## Fe6CoNi [P4/mmm]
MACE-MPA-0 (machine-learned potential) results
Hill shear modulus: 87.44 GPa
Hill Young's modulus EH: 228.4 GPa
c11: 342.9 GPa
c12: 83.76 GPa
c13: 162.7 GPa
c33: 260.4 GPa

## RuSb4 [P-1]
PET-OMAD-S (machine-learned potential) results
Hill shear modulus: 43.98 GPa
Hill Young's modulus EH: 112.5 GPa
ν_VRH: 0.279
polycrystalline longitudinal sound velocity: 4.292 km/s
polycrystalline transverse sound velocity: 2.378 km/s
Debye temperature (elastic): 269.3 K

## Ti6BiSb [P-6m2]
SevenNet-l3i5 (machine-learned potential) results
Hill shear modulus: 11.03 GPa
Hill Young's modulus EH: 32.05 GPa
c11: 128.1 GPa
c12: 102.7 GPa
c13: 101.9 GPa
c33: 166.8 GPa

## Ru2AsSi [Fm-3m]
SevenNet-l3i5 (machine-learned potential) results
Hill shear modulus: 16.75 GPa
Hill Young's modulus EH: 48.98 GPa
c11: 258.7 GPa
c12: 190.6 GPa
c44: 9.96 GPa
ν_VRH: 0.462